Simulation summary

[r2SCAN+rVV10] tritin tetraoxide (Sn3O4) [P21/c], uniaxial [001] strain of +0.75%: computed minimum direct energy gap = 2.387 eV
[PBEsol+D3] AlAgMgTe3 [Cm]: computed band gap Eg = 0.71 eV
[r2SCAN] AuLi4Mn [Cmmm] (remark: not the ground state): magnetic moment = 0.00 μB/atom
[PBEsol] BiCs6SbS6 [R3m]: C33 = 35.11 GPa, C44 = 7.50 GPa, median of the energy distribution of optical transitions = 5.607 eV, Poisson's ratio νH in the Hill approximation = 0.349, polycrystalline P-wave velocity = 2.000 km s⁻¹, transverse wave speed cT in a polycrystalline solid = 0.962 km s⁻¹
[PET-OMat-S (machine-learned potential)] Al2Ni3PdTa2 [P3m1] (remark: without LO-TO splitting): highest-frequency Γ mode without LO–TO splitting = 369 cm^-1
[r2SCAN] americium(III) oxybromide (AmOBr), free-standing 2D crystal (remark: doubtful; without LO-TO splitting): highest-frequency Γ mode without LO–TO splitting = 452 cm^-1
[PET-OMat-S (machine-learned potential)] Au5Mg5SrBa [Pmmm]: formation enthalpy = -0.57 eV per atom
[r2SCAN] Sc2PSbO8 [Cmmm]: cell volume per atom = 10.7 A^3/atom